DFT results

Q: What does SevenNet-l3i5 (machine-learned potential) give for Sc6N3S2O (C2/m)?
A: The formation enthalpy is -2.1 eV/atom.

Task: estimate the r2SCAN result for cubic TiNi2 (No. 227) (under uniaxial strain of -0.8% in the [001] direction).
Answer: cell volume per atom 12 Å³ per atom

Q: What does rSCAN give for hcp Cd (uniaxially strained by -2.25% along [11-20], zero transverse strain)?
A: The electronic DOS in a window of about ±0.2 eV centered on the Fermi energy is 0.260 states/eV per atom, the E_strained − E_unstrained is 3.664 meV atom⁻¹ and the uniaxial normal stress (compression negative) is -2.306 GPa.

Q: What does PBEsol give for tetragonal IrNi2MgB (No. 123)?
A: The cell volume per atom is 12 Å³ per atom.

Task: estimate the LDA result for orthorhombic Cu2GeS3 (No. 44) (under uniaxial strain of +1.2% in the [001] direction).
Answer: cell volume per atom 18 Å³ per atom

Q: What does PBEsol give for hexagonal HfNbCN (No. 187)?
A: The calculated band-gap energy is 0.0 eV.

Q: What does r2SCAN give for monoclinic Sn3Si6C (No. 8)?
A: The formation enthalpy is 0.3 eV/atom.

Q: What does r2SCAN give for Tl2PdCl3Br (Amm2)?
A: The electron effective mass is 0.86 m₀.

Task: estimate the PBEsol result for tetragonal Zr3AgZn2 (No. 99).
Answer: formation enthalpy -0.2 eV/atom

Q: What does rMS-RPBEl give for CdInPSe (R3m)?
A: The calculated band-gap energy is 0.7 eV.

Task: estimate the HISS result for orthorhombic Li2CdSnTe2Se2 (No. 42) (remark: doubtful).
Answer: directionally averaged hole effective mass (harmonic mean) 0.439 m₀

Task: estimate the r2SCAN+SOC result for monoclinic PdZn5 (No. 10).
Answer: cell volume per atom 14 Å³ per atom

Task: estimate the RPA@r2SCAN result for tetragonal ZrZnAl2 (No. 123).
Answer: formation enthalpy -0.5 eV/atom

Q: What does LDA give for NaTlS2 (P-6m2) (remark: doubtful: it includes the strain energy of another functional's geometry)?
A: The formation enthalpy is -0.6 eV/atom.

Task: estimate the WC result for cubic Ca3Mg (No. 221) (remark: doubtful).
Answer: average Fermi velocity 3.235 10⁵ m/s

Task: estimate the LAK result for trigonal Pb3Sn3S4Se2 (No. 156) (remark: doubtful: it relaxed to a cell whose proportions differ from the given one's by over 8%).
Answer: formation enthalpy -0.6 eV/atom

Q: What does SevenNet-0 (machine-learned potential) give for orthorhombic V2NiPt2Pd (No. 25) (remark: doubtful: it relaxed to a cell whose proportions differ from the given one's by over 8%)?
A: The formation enthalpy is -0.4 eV/atom.

Q: What does PBEsol give for Nb2Ti2CN3 (Pm)?
A: The bulk resistivity at room temperature is 61 μΩ cm.

Q: What does PBEsol give for tetragonal Fr2CaH4 (No. 139)?
A: The lowest zone-center optical phonon frequency (negative if imaginary) is 39.79 cm^-1, the mean high-frequency relative permittivity is 3.787, the mean long-wavelength refractive index is 1.946 and the birefringence (n_e − n_o) is -0.026.

Q: What does HSE06 give for trigonal InGaAl4P6 (No. 156) (ε_biax = -3% in the (0001) plane)?
A: The calculated band-gap energy is 1.4 eV.

Task: estimate the PET-OMAD-S+D3(BJ) (machine-learned potential) result for tetragonal Cs2PbClBr5 (No. 107).
Answer: formation enthalpy -1.4 eV/atom

Q: What does r2SCAN+D3(BJ)-ATM give for rhombohedral BaAs2B2O7 (No. 155)?
A: The total (electronic + ionic) dielectric constant is 11.

Task: estimate the rev-vdW-DF2 result for orthorhombic Cd2Zn3S4Se (No. 44).
Answer: cell volume per atom 23 Å³ per atom

Q: What does HSE06+D3(BJ) give for trigonal ZrSn2S3Se3 (No. 156) (under uniaxial strain of -0.75% in the [11-20] direction) (remark: without LO-TO splitting)?
A: The highest phonon wavenumber at q = 0 (without LO–TO splitting) is 351 cm^-1.